## MgYAl4 (P-3m1), Au incorporated on the Mg sublattice, on 1 of 6 sublattice sites
TM results
ΔE_sub: 0.1 eV

## W3Se2Te4 (P3m1), N substituting for Se (site 2 of 2), 1 in 8
rVV10 results
ΔE_sub: 1.3 eV

## Ca5GaGe2 (I4/mcm), In incorporated on the Ge sublattice, on 1 of 8 sublattice sites
DFT-r2SCAN results
ΔE_sub: 0.9 eV

## ordered Hg0.5Zn0.5SnSb2 (I-4), In incorporated on the Sn sublattice (site 2 of 2), on 1 of 8 sublattice sites
r2SCAN+rVV10 results
ΔE_sub: -0.2 eV

## Ca5Ga3 (Fmmm), Sr substituting for Ca (4-fold site), 1 in 20
DFT-HSE06 results
remark: doubtful: it includes the strain energy of another functional's geometry
ΔE_sub: 0.2 eV

## Ag4TeO4S (P2_13), Cd incorporated on the Ag sublattice (3-fold site), on 1 of 16 sublattice sites
DFT-HSE06 results
ΔE_sub: -0.3 eV

## MgHg2Zn3Te6 (P3m1), Cd substituting for Hg (site 2 of 2), 1 in 8
SCAN+rVV10 results
remark: doubtful: it includes the strain energy of another functional's geometry
ΔE_sub: -0.6 eV

## TaMoN (P4/nmm), Lu incorporated on the Ta sublattice, on 1 of 8 sublattice sites
DFT-PBEsol results
ΔE_sub: -1.0 eV

## α-Ta2C (P-3m1), Zn substituting for Ta, 1 in 18
OFR2 results
remark: doubtful: it includes the strain energy of another functional's geometry
ΔE_sub: 3.0 eV

## RbBr4 (P1), Na substituting for Rb (9-fold site), 1 in 6
DFT-HSE06 results
ΔE_sub: 0.8 eV

## Sc2AuAl3 (R-3m), In substituting for Au, 1 in 8
DFT-HSE06 results
ΔE_sub: 1.3 eV

## Hf5In3 (P6_3/mcm), Ta incorporated on the Hf sublattice (8-fold site), on 1 of 20 sublattice sites
DFT-r2SCAN results
ΔE_sub: 0.3 eV

## ordered In0.5Ga0.5P0.5Sb0.5 (Cm), Cd incorporated on the In sublattice (next to 1 P and 3 Sb), on 1 of 9 sublattice sites
DFT (LDA) results
remark: doubtful: it includes the strain energy of another functional's geometry
ΔE_sub: 0.5 eV

## RhCo8S8 (I4/mmm), P substituting for S (5-fold site), 1 in 16
DFT-r2SCAN results
ΔE_sub: 0.1 eV

## ordered Ba0.25Sr0.75O (Pm-3m), S incorporated on the O sublattice (next to 6 Sr), on 1 of 16 sublattice sites
r2SCAN+D4 results
ΔE_sub: 1.7 eV

## AlB2-type TiB2, Ca incorporated on the Ti sublattice, on 1 of 8 sublattice sites
DFT-r2SCAN results
ΔE_sub: 4.2 eV

## Sn3Ge4Si5 (Cm), In incorporated on the Sn sublattice (next to 2 Ge, 1 Si and 1 Sn), on 1 of 6 sublattice sites
DFT-HSE06 results
remark: doubtful: it includes the strain energy of another functional's geometry
ΔE_sub: 0.3 eV

## HfPd3Te7Se (P3m1), Ni incorporated on the Pd sublattice (site 3 of 3), on 1 of 9 sublattice sites
DFT-HSE06 results
remark: doubtful: it includes the strain energy of another functional's geometry
ΔE_sub: 0.3 eV

## Pd5Au2Cu (I4/mmm), Ag incorporated on the Pd sublattice (next to 4 Au and 8 Pd), on 1 of 20 sublattice sites
DFT-HSE06 results
ΔE_sub: -0.1 eV

## BaIr2Sn2 (Cmme), Ge incorporated on the Sn sublattice (4-fold site), on 1 of 12 sublattice sites
PET-OMat-S (machine-learned potential) results
ΔE_sub: 0.0 eV

## SrRh6As4 (P-6m2), Si incorporated on the As sublattice (9-fold site), on 1 of 12 sublattice sites
mBEEF results
remark: doubtful: it includes the strain energy of another functional's geometry
ΔE_sub: -1.1 eV

## C54 TiSi2 (Fddd), Ru substituting for Si, 1 in 24
PET-OMat-S (machine-learned potential) results
ΔE_sub: 0.9 eV

## ScSnTe (P4/nmm), In incorporated on the Sc sublattice, on 1 of 8 sublattice sites
DFT (LDA) results
remark: doubtful: it includes the strain energy of another functional's geometry
ΔE_sub: 3.1 eV

## Sr2AuGe3 (Fmmm), Zn incorporated on the Ge sublattice (site 2 of 2), on 1 of 12 sublattice sites
DFT-r2SCAN results
ΔE_sub: 0.4 eV

## Co2AuSi4 (R-3m), Ga incorporated on the Si sublattice (10-fold site), on 1 of 16 sublattice sites
DFT-r2SCAN results
ΔE_sub: 0.8 eV

## In3Te4 (R-3m), Al substituting for In (site 1 of 2), 1 in 12
optPBE-vdW results
ΔE_sub: -0.1 eV

## β-FeSi2, Hf incorporated on the Fe sublattice (site 2 of 2), on 1 of 16 sublattice sites
r2SCAN+rVV10 results
ΔE_sub: 3.1 eV

## CuGa3Al2O8 (Imm2), S incorporated on the O sublattice (next to 2 Al and 2 Ga), on 1 of 16 sublattice sites
DFT (LDA) results
remark: doubtful: it includes the strain energy of another functional's geometry
ΔE_sub: 3.7 eV

## Zr6VSb2 (P31m), Si incorporated on the Sb sublattice, on 1 of 6 sublattice sites
DFT-PBEsol results
ΔE_sub: 0.2 eV

## Sc5Se4 (I4/m), Te incorporated on the Se sublattice, on 1 of 12 sublattice sites
PET-OMAD-S (machine-learned potential) results
ΔE_sub: 0.9 eV

## LaAu6Si2 (P4/mmm), Ge incorporated on the Si sublattice, on 1 of 8 sublattice sites
r2SCAN+rVV10 results
ΔE_sub: 0.2 eV

## V4SnC2Se (P-6m2), P incorporated on the C sublattice, on 1 of 8 sublattice sites
r2SCAN-L results
remark: doubtful: it includes the strain energy of another functional's geometry
ΔE_sub: 0.4 eV